First-principles data

At the r2SCAN+rVV10 level, digallium pentatelluride (Ga2Te5) (P21/c, No. 14) shows a ΔEf of -0.24 eV/atom.

According to r2SCAN+rVV10, Cs2ZnTe2 (Ibam) has a bulk elastic modulus of 18 GPa.

At the r²SCAN level, zinc bismuth antimonide (ZnBiSb) (P41212, No. 92) shows a calculated E_gap of 0.78 eV.

According to r2SCAN+rVV10, LuSe2S (Cmcm) has a bulk elastic modulus of 62 GPa.

At the r²SCAN level, MgPdF6 (P-31c) shows a ΔEf of -2.37 eV/atom.

According to r2SCAN+rVV10, vanadium gallium antimonide (VGa3Sb4) (P-43m, No. 215) has a shear modulus G of 25 GPa and an elastic modulus (E) of 64 GPa.

At the r²SCAN level, the Zr-Ti-Nb compound ZrTiNb (P3m1, No. 156) shows a bulk elastic modulus of 112 GPa.

At the r²SCAN level, gallium tin oxide (Ga4SnO8) (C2/m, No. 12) shows a magnetic moment per atom of 0.00 μB per atom.

At the r2SCAN+rVV10 level, Ca2Sr2Li2Ge2Te4Se3 (P1, No. 1) shows an atomic volume of 27.5 Å3/atom.

At the Boltzmann equation in r2SCAN level, magnesium cadmium zinc oxide (Mg30CdZnO32) (P4/mmm, No. 123) shows a κL anisotropy (max/min) at 300 K from the r²SCAN phonon BTE of 1.06, a minimum over directions of the r2SCAN lattice thermal conductivity (LTC) at 300 K of 20.4 W/mK, a r2SCAN BTE mode-averaged phonon linewidth normalized by frequency at 300 K of 0.94 % and a Tr(κL)/3 at 300 K from DFT (r2SCAN) and the Boltzmann transport equation of 21.22 W/mK.

According to HSE06, intrinsic part, bands filled at 300 K, platinum aluminum oxide (Pt5Al2O4) (P-3m1, No. 164) has a σSH (HSE06) of 425 ħ/e S/cm and a HSE06 spin Hall conductivity with spin polarization parallel to the spin current of 467 ħ/e S/cm.

At the r²SCAN level, copper beryllium tin telluride (Cu2Be7SnTe10) (P-421m, No. 113) shows a magnetic moment per atom of 0.00 μB per atom.

At the r²SCAN level, TaMoNiBe3 (R3m) shows a ΔEf of -0.30 eV/atom.

According to r²SCAN, Fe2CoRu (Fm-3m) has a theoretical density of 9.08 g cm⁻³, a signed distance to the hull of all other phases (positive above) of 55 meV atom⁻¹, a cohesive energy of the solid of 5.16 eV/atom and a DOS at EF of 0.14 per eV per atom.

According to r²SCAN, calcium praseodymium selenide (CaPrSe2) (P4/mmm, No. 123) (spin-orbit: if heavy) has a ρph(300 K) along the best-conducting direction (r2SCAN, SOC-corrected where applicable) of 20.47 μΩ cm, a resistivity along the most resistive direction divided by that along the least resistive (r²SCAN, any spin-orbit correction included) of 1.19, a r2SCAN Ziman electron-phonon resistivity at 77 K, SOC-corrected where applicable of 4.31 μΩ cm, a d ln ρe-ph/dT at T = 300 K (r2SCAN, SOC-corrected where applicable) of 0.350 % per K, a τ_Drude (300 K, r2SCAN, SOC-corrected where applicable) of 10.1 fs and a plasma frequency (r2SCAN, with any SOC correction) of 4.61 eV.

At the r²SCAN level, CrZrV2O6 (Ibca) shows a ΔEf of -2.75 eV/atom.

According to r²SCAN, zirconium beryllium boride (ZrBeB) (P-6m2, No. 187) has a ΔEf of -0.63 eV/atom.

According to r2SCANh, HfGa4Lu3Cs7O16 (P-4, No. 81) has a calculated E_gap of 4.76 eV.

At the r2SCAN+rVV10 level, MoAsTe2 (P-3m1) shows a bulk elastic modulus of 36 GPa.

According to r²SCAN, lutetium copper tantalum oxide (LuCu6Ta7O22) (C2, No. 5) (temperature: 300) has a lattice contribution to the thermal conductivity at 300 K, maximized over direction (Boltzmann equation, r2SCAN functional) of 2.19 W/mK, a direction-averaged phonon thermal conductivity of the isotopically pure crystal at 300 K from the Boltzmann transport equation with r2SCAN of 2.00 W/mK, a four-phonon scattering fraction for heat-carrying modes at 300 K from the Boltzmann transport equation with r2SCAN of 15.8 %, a lattice thermal conductivity along the a axis at 300 K from the Boltzmann transport equation with r2SCAN of 2.18 W/mK, a component of the lattice thermal conductivity tensor along b at 300 K (DFT-r2SCAN, BTE) of 2.17 W/mK and a κph ∥ c (300 K, BTE, r2SCAN) of 1.75 W/mK.

At the HSE06 level, LiSiC (P63/mmc, No. 194) shows a theoretical density of 2.12 g cm⁻³ and a signed distance to the hull of all other phases (positive above) of 127 meV atom⁻¹.

At the r²SCAN level, the Ca-Pr-Ni compound CaPr2Ni2 (R-3m, No. 166) shows a theoretical density of 5.03 g cm⁻³, a signed distance to the hull of all other phases (positive above) of 4 meV atom⁻¹ and a DOS at EF of 1.03 per eV per atom.

According to r²SCAN, lithium bismuth sulfide (LiBiS2) (Pnma, No. 62) has a bulk elastic modulus of 33 GPa.

At the a model fitted to full electron-phonon transport (PBEsol, on bands fitted to HSE06's) level, indium gallium oxide (InGaO3) (R3c, No. 161) (carriers: electrons) shows an optimal orientation-averaged n-type S²σ from a model fitted to full e-ph matrix elements of 4.4 μW/(cm K²).